elementary step NH2* → NH* + H* on NH-precovered Mo(110) (7.1 NH/nm²), periodic surface cell of 1.12 square nanometres
functional: harmonic transition-state theory on optB88-vdW//rev-vdW-DF2
remark: the same calculation in rev-vdW-DF2 missed its lab check on clean surfaces' barriers; the layer rearranges into a higher form than its reference, and a lower one may exist; the layer has a lower arrangement that the search missed; the barrier may be too high, as the path starts above the reactants' lowest state; the layer rearranges into a lower form than its reference; the search may have missed a lower arrangement of the layer
log10 of the site-normalized backward rate constant in s⁻¹ at unit coverages, 300 °C: 2.9

dissociation of adsorbed CH3C into adsorbed CH3 and adsorbed C on the Si-terminated (112) surface of tetragonal MoSi2
functional: harmonic transition-state theory on r²SCAN+rVV10//rev-vdW-DF2
remark: the same calculation in rev-vdW-DF2 missed its lab check on barriers; the surface itself rearranges
log10 of the site-normalized backward rate constant in s⁻¹ at unit coverages, 300 °C: -4.8

surface step Ru(CO)5* + O* → Ru(CO)4* + CO2* on the (0001) face of ruthenium
functional: harmonic transition-state theory on r²SCAN+rVV10//rev-vdW-DF2
remark: the same calculation in rev-vdW-DF2 missed its lab check on barriers; only an estimate, as no saddle converged; a reactant or product has no intact minimum
log10 of the site-normalized backward rate constant in s⁻¹ at unit coverages, 300 °C: 0.2

Rh(C2H5)F5(ads) → RhF5(ads) + C2H5(ads) on Rh(111)
functional: harmonic transition-state theory on r²SCAN+rVV10//rev-vdW-DF2
remark: the same calculation in rev-vdW-DF2 missed its lab check on barriers; may be too high, as its change with spin is borrowed; a much lower path may exist; the slab's lower magnetic state isn't used
log10 of the site-normalized backward rate constant in s⁻¹ at unit coverages, 300 °C: -4.2